DFT results

| crystal | system | functional | remark | core-level In 3d binding-energy shift (relative to its element's mean in the defect-free film) [eV] |
|---|---|---|---|---|
| non-crystalline InGaZnO₄ | In atom (neighbours O at 2.09, 2.10, 2.12, 2.17 and 2.50 Å; nearest metal In at 3.18 Å; 2.4 Å from the defect) at an O vacancy (charge +2; the missing O was bonded to 3 In and 1 Zn; nearest metals In at 2.1 Å, Zn at 2.2 Å, In at 2.4 Å, In at 2.9 Å and Ga at 3.0 Å) | r2SCAN ΔSCF | not checked against measurements; a learned potential made the glass; without the cell's charged background, about 0.2 eV higher per unit of positive charge | 0.48 |